1. monoclinic HfO2, pair made of Sr at the Hf position and H in an interstitial position (Sr_Hf–H_i), most stable geometry for each charge state: HSE06 (remark: the pair may not be bound; it may have changed its form; not checked against measurements) change in formation energy at -2% biaxial strain in the (001) plane (charge -3, Fermi level at the valence band top) 493 meV
2. amorphous SiO2 with 4.1 OH per nm², band of the Si-O stretch of O bonded to Hf and Si (mixed with the symmetric Hf-O stretch of O bonded to Hf and Si; motion of the slab's own bonds; the higher in wavenumber of 2 such; one mode per cell) at the reacting site after the step (O)2HfCl2* + H2O → (O)2HfCl(OH)* + HCl (earlier: HfCl4 binds at O-H and loses Cl as HCl, then the grafted group loses Cl as HCl to another O-H), 1.5 nm² cell: rev-vdW-DF2 (remark: one small patch, and a learned potential made the glass; the product may have lower forms) mean length of the stretching bonds 1.605 Å